DFT results

Q: What does PBEsol give for Ga2 Sc3 Zn1 in P4/mmm?
A: The in-plane ρλ product is 16.04 10⁻¹⁶ Ω m², the ρλ product along [001] is 31.73 10⁻¹⁶ Ω m², the Voigt-Reuss-Hill Poisson ratio ν_VRH is 0.270, the polycrystalline P-wave velocity is 5.312 km/s, the vt (polycrystal) is 2.982 km/s and the elastic-constant Debye temperature TD is 376.6 K.